Computed values

formula  symmetry  case  method  remark  result
Ti (titanium)  P63/mmc  unsupported nanowire of diameter 0.44 nm with its axis along [0001], made, 4-atom repeat unit, axial transport at 300 K  r2SCAN  not checked against measurements; a lower magnetic state may have been missed; magnetic here, unlike the bulk, perhaps spuriously; another spin state competes  ballistic conductance 1.73 G₀; specific ballistic conductance G_b/A 0.896 ×10¹⁵ S/m²; Sharvin conductance per unit area relative to the bulk value 1.31; electrical conductivity normalized to the bulk value for the same constant relaxation time 1.64; ratio of majority-spin to total ballistic conductance 71 %
bare Ta(110)  -  ordered monolayer of the carboxylic acid C12H24O3 (R-COOH → RCOO* + ½ H2, R = 11-hydroxyundecyl), 5.21 molecules per nm², 2 per cell  rev-vdW-DF2  this kind of calculation missed its lab check; such tilts were far too large; a carboxylate has bent over, and binds through its carbon too  average inclination of the tails to the substrate normal 6.5 deg
reaction Mo((CH3)3CN)2(N(CH3)2)2* → Mo((CH3)3CN)2(N(CH3)2)* + N(CH3)2* on Si-terminated tetragonal MoSi2(112) precovered with 4.8 Cl per nm²  -  A = 1.65 nm²  rev-vdW-DF2  this method missed its lab check on clean surfaces' barriers; the surface itself rearranges; the layer rearranges into a higher form than its reference, and a lower one may exist; the clean surface was searched harder than the layer; it binds differently on the clean surface  transition-state energy relative to that on the clean surface, both referenced to the gas phase 2.29 eV
gas-phase proton-transfer reaction TaHI4 + H2 → TaH2I3 + HI  -  -  PBE0-D3(BJ)//ωB97X-D3(BJ)  the same calculation in ωB97M-V missed its lab check on activation energies; the saddle lies below the separated products  Δ‡H at 298 K (singlet PES, referenced to separated reactants) 120.7 kJ/mol
substitutional Ti (Si site) at the (011) twin boundary of NiSi in the MnP structure  -  areal solute density 3.01 atoms/nm²  PBEsol + Landauer transport  the same calculation in r2SCAN missed its lab check on pure metals' clean boundaries; the solute hardly binds there; the solute's site lies off the boundary plane; the solute changed the boundary's structure; may not be converged  added area-specific resistance vs. the undoped boundary 0.7 fΩ m²; RA product 2.48 fΩ m²; average electron reflection coefficient 58.6 %; Landauer–Büttiker conductance per unit area 0.2360 ×10¹⁵ S/m²
short-circuited metal-insulator-metal stack of Rh(110), monoclinic P21/c HfO2(001) and Rh(110)  -  8 cation planes thick, clamped to the polar phase's lattice, twofold axis a along the polar phase's long axis, fcc Rh strained to fit the film, abrupt single-domain model, at the narrower of its two interfaces  r2SCAN+rVV10  not checked against measurements  areal density of contacts between oxygen in the film and rhodium in the electrode 8.9 per nm²; min. contact length (film O to electrode Rh) 1.97 Å; average O(film)–Rh(electrode) contact distance 2.13 Å; areal density of contacts between hafnium in the film and rhodium in the electrode 21.7 per nm²; min. contact length (film Hf to electrode Rh) 2.75 Å; average Hf(film)–Rh(electrode) contact distance 3.26 Å
diffusion of Co along the fcc Ir Σ5 (210)[001] symmetric tilt GB  -  -  RPBE  the same calculation in r2SCAN missed its lab check  ΔE for moving the solute from its most stable bulk Ir site to the segregation site (negative = downhill) -0.16 eV
amorphous In-Ga mixed oxide with a molar In-to-Ga ratio of 3:1  -  O atom (bonded to 2 In and 1 Ga; 3.75 Å from the defect) at interstitial H (charge -1; as H on metal; nearest metals Ga at 1.6 Å, Ga at 2.9 Å, In at 2.9 Å, In at 3.0 Å and Ga at 3.2 Å)  r2SCAN  such values missed their lab check; a learned potential made the glass; usually not the lowest form at this charge  ¹⁷O C_Q 5.64 MHz; EFG asymmetry parameter η 0.53